Q: What does SevenNet-l3i5 (machine-learned potential) give for tetragonal MgFeO2 (P4/mmm, No. 123)?
A: The lowest q = 0 optical phonon frequency ν_opt (minus sign if imaginary) is -254.1 1/cm.

Task: estimate the PET-OMat-S (machine-learned potential) result for orthorhombic HfZrV2O8 (C222, No. 21).
Answer: lowest q = 0 optical phonon frequency ν_opt (minus sign if imaginary) -776.5 1/cm

Task: estimate the PBEsol result for orthorhombic InAl3Sb2As2 (Amm2, No. 38).
Answer: lowest q = 0 optical phonon frequency ν_opt (minus sign if imaginary) 35.27 1/cm

Q: What does SevenNet-l3i5 (machine-learned potential) give for tetragonal TaSiC2 (P-4m2, No. 115)?
A: The lowest q = 0 optical phonon frequency ν_opt (minus sign if imaginary) is 195.8 1/cm.

Q: What does SevenNet-l3i5 (machine-learned potential) give for cubic Mn6FeNi (Pm-3, No. 200)?
A: The lowest q = 0 optical phonon frequency ν_opt (minus sign if imaginary) is 136.3 1/cm.

Task: estimate the PBEsol result for tetragonal InAlP2 (P-4m2, No. 115) (under uniaxial strain of -2% in the [001] direction).
Answer: lowest q = 0 optical phonon frequency ν_opt (minus sign if imaginary) 95.38 1/cm

Task: estimate the SevenNet-l3i5 (machine-learned potential) result for tetragonal NbAs (niobium monoarsenide) (I4_1md, No. 109) (+3.6% [001] uniaxial strain, lateral dimensions fixed).
Answer: lowest q = 0 optical phonon frequency ν_opt (minus sign if imaginary) 120.2 1/cm

Q: What does PBE+D3(BJ) give for hexagonal WMoSe4 (P-6m2, No. 187) (-1% biaxial strain parallel to (0001))?
A: The lowest q = 0 optical phonon frequency ν_opt (minus sign if imaginary) is 29.27 1/cm, the relative permittivity ε_r (electronic contribution, averaged over directions) is 13.70 and the mean long-wavelength refractive index is 3.701.

Task: estimate the CHGNet 0.3.0 (machine-learned potential) result for orthorhombic TaNbO4 (Cmmm, No. 65).
Answer: lowest q = 0 optical phonon frequency ν_opt (minus sign if imaginary) 43.25 1/cm

Task: estimate the SevenNet-l3i5 (machine-learned potential) result for cubic AlIn3Bi4 (P-43m, No. 215).
Answer: lowest q = 0 optical phonon frequency ν_opt (minus sign if imaginary) 19.34 1/cm

Q: What does Tersoff (force field) give for SiC (Amm2) (+3% biaxial strain in the (001) plane, other dimensions held)?
A: The lowest q = 0 optical phonon frequency ν_opt (minus sign if imaginary) is 274.0 1/cm.

Task: estimate the LDA result for cubic SnSi3C4 (P-43m, No. 215) (+1.6% [111] uniaxial strain, lateral dimensions fixed).
Answer: lowest q = 0 optical phonon frequency ν_opt (minus sign if imaginary) 221.1 1/cm, relative permittivity ε_r (electronic contribution, averaged over directions) 7.894 and mean long-wavelength refractive index 2.810

Task: estimate the PBEsol result for monoclinic zinc tungsten oxide (under uniaxial strain of +1.5% in the [100] direction).
Answer: lowest q = 0 optical phonon frequency ν_opt (minus sign if imaginary) 89.53 1/cm, relative permittivity ε_r (electronic contribution, averaged over directions) 5.436 and mean long-wavelength refractive index 2.332
When unstrained ZnWO4 (P2/c) is measured, the refractive index is 2.2.

Task: estimate the r2SCAN result for orthorhombic ThOs2B2 (Fddd, No. 70).
Answer: lowest q = 0 optical phonon frequency ν_opt (minus sign if imaginary) 58.00 1/cm

Q: What does PET-OMat-S (machine-learned potential) give for orthorhombic Ti2Mo3Co3 (Amm2, No. 38)?
A: The lowest q = 0 optical phonon frequency ν_opt (minus sign if imaginary) is -115.0 1/cm.

Q: What does PBE give for half-Heusler ZrPdSn?
A: The lowest q = 0 optical phonon frequency ν_opt (minus sign if imaginary) is 167.5 1/cm.

Task: estimate the PBEsol result for orthorhombic Nb2CuAl (Pmmm, No. 47) ((001) biaxial strain, ε_∥ = +2%, ε_⊥ = 0).
Answer: lowest q = 0 optical phonon frequency ν_opt (minus sign if imaginary) 100.8 1/cm

Task: estimate the PBEsol result for InGaSb2 (P3m1) (+2% biaxial strain in the (0001) plane).
Answer: lowest q = 0 optical phonon frequency ν_opt (minus sign if imaginary) 31.77 1/cm

Q: What does PET-OMat-S (machine-learned potential) give for hexagonal HfSiC2 (P6_3mc, No. 186)?
A: The lowest q = 0 optical phonon frequency ν_opt (minus sign if imaginary) is 41.69 1/cm.

Task: estimate the LDA result for TiTaCo6 (P4/mmm).
Answer: lowest q = 0 optical phonon frequency ν_opt (minus sign if imaginary) 146.2 1/cm

Task: estimate the MACE-MPA-0 (machine-learned potential) result for tetragonal CaSrSn2O6 (P4/mmm, No. 123).
Answer: lowest q = 0 optical phonon frequency ν_opt (minus sign if imaginary) -127.7 1/cm

Task: estimate the MACE-MPA-0 (machine-learned potential) result for trigonal MoRu2Co3 (P3m1, No. 156).
Answer: lowest q = 0 optical phonon frequency ν_opt (minus sign if imaginary) 68.88 1/cm

Task: estimate the PET-MAD-S 1.6 (machine-learned potential) result for rhombohedral MgHgZn3Te5 (R3m, No. 160).
Answer: lowest q = 0 optical phonon frequency ν_opt (minus sign if imaginary) 21.90 1/cm

Q: What does MACE-MPA-0 (machine-learned potential) give for Pb3HfTi2O9 (P4/mmm)?
A: The lowest q = 0 optical phonon frequency ν_opt (minus sign if imaginary) is -201.4 1/cm.